1. Co2V2O7 [P21/c]: r2SCAN+U G 51 GPa, tensile modulus 132 GPa
2. TaW2C2 [R-3m]: DFT-r2SCAN mass per unit volume 15.96 g/cm^3, formation energy with respect to competing phases 118 meV atom⁻¹, cohesive energy (E_coh) 8.05 eV/atom, DOS at the Fermi level 0.34 per eV per atom
3. trigonal CaAl2C2 [P-3m1, trigonal], wavelength: 405, thickness: 400, diameter: 20, bias: 0.8, gap: HSE06, bands: semilocal, shift: 0.2: a photodiode's simulation (drift-diffusion from r2SCAN and HSE06, with an input set by hand) (remark: with an input set by hand) photodiode 3 dB bandwidth 23.81 GHz, QE (λ = 405 nm) 98 %, bandwidth-efficiency product (BEP) 23.22 GHz, saturation current density J_sat 7609.9 A/cm²
4. tetragonal β-Bi2O3: r2SCAN+rVV10 dn_avg/dP 31.19 10⁻³ per GPa, stress-optical constant C_max 9.06 per TPa, highest AO figure of merit for longitudinal acoustic waves 38.90 10⁻¹⁵ s³/kg, largest Brillouin scattering figure of merit n⁷p²/ρv 861.2 10⁻⁹ m² s/kg